First-principles data

r²SCAN+rVV10 gives AlN (wurtzite), Fe content 4.17% of cation sites (0 GPa, Al46Fe2N48 quasirandom supercell, single configuration, one polar domain) (remark: not checked against measurements) a stiffness tensor element c11 of 400 GPa, a stiffness tensor element c12 of 141 GPa, a stiffness tensor element c13 of 110 GPa, a stiffness tensor element c33 of 378 GPa and a stiffness tensor element c44 of 119 GPa.

HSE06+rVV10 on r²SCAN+rVV10 geometries predicts that one Al atom on free-standing monolayer h-BN with a single N vacancy (where it lands from above, in a periodic sheet of 71 atoms) has a top filled electronic level, measured from the vacuum level on the side where the atom sits of -4.72 eV and a lowest unoccupied level relative to vacuum on the atom side of -2.40 eV.

transition-state theory with Eckart tunneling on ωB97M-V//ωB97X-D3(BJ) gives the gas-phase protolysis MoOCl4 + CH3CH(CH3)OH → MoO(CH3CH(CH3)O)Cl3 + HCl (remark: this method missed its lab check on rates) a log10(k∞/cm³ molecule⁻¹ s⁻¹) at 100 °C of -15.0, a log10(k∞/cm³ molecule⁻¹ s⁻¹) at 200 °C of -15.1, a log10(k∞/cm³ molecule⁻¹ s⁻¹) at 300 °C of -15.1 and a log10(k∞/cm³ molecule⁻¹ s⁻¹) at 400 °C of -15.1.

transition-state theory on r²SCAN+rVV10 predicts that one CO2 molecule in borophosphosilicate glass with three B and two P to 14 Si (modelled as Si28B6P4O75) (remark: not checked against measurements; the glass is a bond-switching model; uncertain by an order of magnitude or more; a real film may be far more permeable) has a base-10 logarithm of the dilute-gas permeability P in mol/(m s Pa) at 200 °C, median across 5 cells of -24.5, a base-10 logarithm of the dilute-gas permeability P in mol/(m s Pa) at 400 °C, median across 5 cells of -21.9 and a base-10 logarithm of the dilute-gas permeability P in mol/(m s Pa) at 900 °C, median across 5 cells of -19.1.